Computed values

Q: What does HSE06 hybrid DFT give for a P–Mn defect pair (PN–MnGa) in gallium nitride (charge +1, spin 3/2, about Cs symmetry, nucleus: Ga with 4 N at 1.93 to 1.98 Å, 3.28 Å from the atom with the most spin, mean of 2 alike) (remark: the isotropic part lacks core polarization)?
A: The gallium-69 hyperfine parameter along the principal axis of weakest coupling is 27.0 MHz, the ⁶⁹Ga principal hyperfine coupling constant (second largest in magnitude) is 27.2 MHz and the largest-magnitude principal value of the ⁶⁹Ga hyperfine tensor is 32.2 MHz.